Simulation summary

With r²SCAN on r²SCAN+rVV10 geometries, we obtain for a C atom (bonded to 3 H and C; 3.1 Å above the adsorbate-free surface's top heavy atom) of intact adsorbed AlEt3 on bare Ge(100) slab with p(2×2) dimer buckling (coverage = 0.78/nm2) (remark: at best metastable, as a reacted form is lower) a Bader charge of C (ground state) of 0.02 e, a Bader charge of C (with the core hole, counting its charge) of -1.10 e and an adsorbate's gain of Bader electrons with the core hole (which overstates the charge transfer) of 0.13.

Calculations on Irᵢ in wurtzite GaN (space group #186) (charge +2, spin 1/2, about Cs symmetry, nucleus: N with 4 Ga at 1.89 to 1.95 Å, 4.05 Å from the atom with the most spin) with r²SCAN on HSE06 geometries (remark: this charge is never the stable one) yield a quadrupole coupling eQVzz/h of ¹⁴N of 0.57 MHz and a net spin on the atom (in its Voronoi cell) of 0.047 electrons.

With r²SCAN+rVV10, we obtain for the band of the torsion of CH3 bonded to Si (mixed with the skeletal bend at OH bonded to two Al; 3 modes per cell) at the reacting site before the step O-SiMe3* + ZnEt2 → O-ZnEt* + SiMe3Et (earlier: SiMe3(NMe2) binds at O-H and loses NMe2 as HNMe2) on surface-hydroxylated α-Al₂O₃(0001) with bridge-bonded OH at an areal density of 15.3 nm⁻² (cell area 1.4 nm²) (remark: not checked against measurements; less sure, as it couples to atoms that were held) an infrared intensity (per cell, field normal to the surface) of 8.4 km/mol.

With r²SCAN+rVV10, we obtain for one O₂ molecule on unsupported graphene with a divacancy whose 4 dangling-bond sites are occupied by N in place of C (dissociative adsorption, chemisorbed) (remark: one such state, which may not be the lowest) a distance of its centre of mass from the sheet's mid-plane of 0.00 Å, a lateral distance of its centre of mass from the defect's centre of 0.97 Å, a Bader charge of the molecule's atoms together of -0.99 e, a shortest distance from the molecule's O to the sheet's N of 1.26 Å, a O-O distance between the molecule's formerly bonded atoms of 2.601 Å and a largest displacement of an atom of the sheet of 0.78 Å.

Calculations on an F atom (bonded to Mo, and to Mg of the surface; one of 4 alike) of intact adsorbed MoF6 on bare MgO(100) (coverage 0.71 per nm²) with r²SCAN+rVV10 (remark: a bond of the surface opens) yield a bond length F-Mo of 1.94 Å, a bond length F-Mg (to the surface) of 2.04 Å and a height above the adsorbate-free surface's top heavy atom of 2.1 Å.

Calculations on gaseous IrO4 (name: iridium tetroxide) with binary-encounter-Bethe (BEB) theory on G0W0 levels//ωB97X-D3(BJ) (remark: not checked against measurements) yield a total electron-impact ionization cross section at 100 eV of 10.5 Å², a total electron-impact ionization cross section at 200 eV of 9.16 Å², a total electron-impact ionization cross section at 500 eV of 5.83 Å² and a total electron-impact ionization cross section at 1000 eV of 3.65 Å².

With PBEsol, we obtain for wurtzite Al0.75Sc0.25N with Zr on 6.25% of the cation sites and compensating vacancies on 2.08% of the cation sites ((0001) film at -2% biaxial strain, one quasi-random Al32Sc12Zr3N48 cell, uniform polarization reversal through the layered hexagonal structure) (remark: the same calculation in r2SCAN+rVV10 missed its lab check; real films switch at far lower fields) an intrinsic coercive field from the path's steepest slope (forward) of 24.5 MV/cm and an intrinsic coercive field from the path's steepest slope (backward) of 24.4 MV/cm.

With r²SCAN-D4/SMD//B3LYP-D4, we obtain for the HO₂⁻-mediated cleavage of the Si-N bond of the silicon nitride cluster model Si(NH₂)₂(OH)-NH₂ in water, the O-O bond of HO₂⁻ staying intact (explicit solvation by 3 further H2O, 1 mol dm⁻³ etchant, by an associative mechanism) (remark: this method missed its lab check; the change with temperature is unreliable; ωB97M-V's Si-N barriers are far below those from measured etch rates) a log10 of the Eyring rate per bond in s⁻¹ (80 °C, 1 mol/L of etchant) of 6.4.

Calculations on the aqueous cleavage of the In-O bond of [In(OH)3-OSi(OH)3]⁻ (a cluster model of a silicate of In) by H3PO4 (3 further explicit waters, etchant at 1 mol/L, a path on which the metal first binds the new group) with PBE0-D3(BJ)/SMD//B3LYP-D4 (remark: this method missed its lab check; in ωB97M-V/SMD it lies below a neighboring minimum, so is no barrier from that side; includes the metal's uptake of water; the metal may hold too few waters; forms with a further bridge, which can be much lower, were left out) yield a Gibbs energy of the second transition state relative to the separated reactants (H transfer, 25 °C) of -62.4 kJ/mol.

With RPBE//rev-vdW-DF2, we obtain for the reaction Hf(CH3O)(MeCp)2(NH)* → Hf(MeCp)2(NH)* + CH3O* on Hf/N-terminated HfN(100) (remark: the barrier may be too low, as DFT didn't follow the whole path) an activation barrier from the adsorbed reactant of 0.38 eV.

With optB88-vdW//rev-vdW-DF2, we obtain for SiFN(CH₃)₂* → SiN(CH₃)₂* + F* on the Si-terminated Mo₅Si₃(110) surface (remark: the same calculation in rev-vdW-DF2 missed its lab check) an activation barrier from the adsorbed reactant of 0.72 eV.

Calculations on a single Ni adatom on Ir(100) with RPBE (remark: the same calculation in r2SCAN+rVV10 missed its lab check on barriers; functionals disagree on its spin) yield a hopping diffusion barrier in the easiest direction of 0.781 eV and a barrier for exchange with a surface atom of 1.173 eV.

With PBEsol on HSE06 geometries, we obtain for Y on Zr's site next to interstitial H in HfZrO4 (space group Pc) (polar orthorhombic phase, Hf and Zr in alternate (001) planes, charge -1, spin 1/2, about C1 symmetry, nucleus: Hf with 7 O at 2.04 to 2.28 Å and 1 H at 2.40 Å, 3.38 Å from the atom with the most spin) (remark: hardly checked against measurements for such a metal; this charge is never the stable one; the isotropic part lacks core polarization) an isotropic ¹⁷⁷Hf hyperfine coupling a of -6.11 MHz and an axial ¹⁷⁷Hf hyperfine coupling b (A∥ = a + 2b) of 1.18 MHz.

Calculations on an O vacancy near the amorphous SiO₂/β-Ga₂O₃(2̄01) interface (1.7 Å into β-Ga₂O₃ from interface 2, site bonded to 3 Ga) with TASK (remark: one site in one model; a metastable level in HSE06; a nearby site is lower; a lower state of another sort isn't counted; includes a wider rearrangement of the stack; not converged with the cell's size; the same calculation in HSE06 missed its lab check) yield a transition level above valence band of β-Ga2O3 (+2/+1) of 2.06 eV.

With PBEsol on rescaled r²SCAN geometries, we obtain for interstitial N in Ta2C (space group P-3m1) (under 1 bar each of NH3 and H2, if no compound forms) (remark: not checked against measurements; beyond the dilute limit, so only a formal value) a log10 of the solubility in N atoms per host atom (100 °C) of 10.6, a log10 of the solubility in N atoms per host atom (400 °C) of 6.2 and a log10 of the solubility in N atoms per host atom (800 °C) of 4.3.

Calculations on a kink in the [11̄1]-directed step bounding the (110) terrace of Ta (space group #229) (Ta atom with coordination number 7 (cutoff 3.41 Å) on the unreconstructed (17 14 5̄) vicinal surface, kink spacing 12.3 Å, terrace width 9.6 Å) with PBEsol yield an outward displacement from the bulk site (normal to the vicinal surface) of -0.29 Å, a mean change in its bond lengths from the bulk of -4.7 % and a centre of its occupied d states (relative to the Fermi level) of -1.49 eV.